Simulation summary

HISS gives Pb2HgZnS4 in P3m1, no. 156 a calculated bandgap of 1.38 eV.
DD-PBE0 gives Ba2ZnH6 in P-3m1, no. 164 a calculated bandgap of 2.76 eV.
HISS predicts that Pd2CuSn4 in R-3m, no. 166 (under 2 GPa) has a calculated bandgap of 0.00 eV.
HSE12s gives SrZrCo2 in P4/mmm, no. 123 (using the CaZrCo2 cell parameters) a calculated bandgap of 0.00 eV.